Computed values

With PBE0-D3(BJ)//ωB97X-D3(BJ), we obtain for the gas-phase oxidative addition Rh(EtCp) + SiH4 → RhH(EtCp)(SiH3) (remark: the same calculation in ωB97M-V missed its lab check on activation energies) a TS enthalpy at 298 K vs. separated reactants (triplet path, step 2 of 2) of -78.2 kJ/mol. With rev-vdW-DF2, we obtain for the conversion of Al(N(CH3)2)Cl(ad) to AlCl(ad) + N(CH3)2(ad) on the mixed Al/Rh termination of RhAl(110) (remark: this method puts whole depositions too far uphill) a ΔEr (each adsorbed species calculated separately) of 0.48 eV. Calculations on Mo(HCl)NCl on β-Mo2N(001) with both Mo and N atoms in the terminating layer with rev-vdW-DF2 (remark: this method missed its lab check) yield a formation energy relative to Mo(s), HCl(g), NH3(g) and H2(g) of -1.52 eV. With optB88-vdW//r2SCAN+rVV10, we obtain for the reaction O-H* + Ru(dmpd)2 → O-Ru(dmpd)* + Hdmpd (Ru(dmpd)2 = bis(2,4-dimethylpentadienyl)ruthenium) at a full inhibitor layer of bis(dimethylamino)dimethylsilane (bound by SiMe2(NMe2)2 + H* → SiC4H12N* + C2H7N; 2.1 per nm²) on amorphous SiO2 with 4.1 OH per nm² (1.45 nm² cell) (remark: not checked against measurements; one patch of a glass that a learned potential made; the separated products may be too high; the slab has a lower form) a reaction energy from the separated reactants to the separated products of 1.37 eV. Calculations on randomly distributed Al_Rh substitutional defects in cubic rhodium (Rh) (Fm-3m) (defect-to-lattice-site ratio 2.9:100) with r2SCAN on PBEsol geometries yield a DOS at EF of 1.1 states/(eV atom). Calculations on F in place of one Si atom in the top plane of the Mo/Si-terminated tetragonal MoSi2(110) surface (F relaxes off the site) with RPBE on rescaled rev-vdW-DF2 geometries (remark: the same calculation in rev-vdW-DF2 missed its lab check on pure metals) yield a F_Si defect formation energy with chemical potentials fixed by gas-phase HF minus ½ H2 for F and the elemental solid for Si of 0.23 eV and an energy change on moving the impurity to this site from an equivalent site 4.5 Å below the surface of -3.47 eV. Calculations on anatase-phase TiO2 with 1 Ti replaced by Y and 1 O replaced by Cl in a cell of 16 formula units (most stable configuration found, fully relaxed, Pm symmetry, ideal anatase axes, a ≤ b) with DFT-LDA (remark: not checked against measurements; its symmetry isn't settled; one mode may be slightly unstable; includes local shifts around the defects) yield an avg. Ti polar shift ∥ a of 0.034 Å, a b component of the average Ti polar displacement of 0.000 Å and an avg. Ti polar shift ∥ c of 0.004 Å. Calculations on an O-site vacancy near the SiO2 (nitrided)/SiC (4H, polar faces) interface (Si-face 4H-SiC(0001) with nitrided SiO2, site bonded to 2 Si in the amorphous SiO2, 5.5 Å from interface 1) with HSE06 hybrid DFT (remark: one site in one model; not converged with the cell's size; this method missed its lab check; includes rebonding) yield a ΔQ (+2/0) of 18.1 amu^½ Å.